DFT results

Crystal  Symmetry  Functional  Debye temperature ΘD from the average sound velocity [K]
FrPtCl6  R-3m  PBEsol  85.19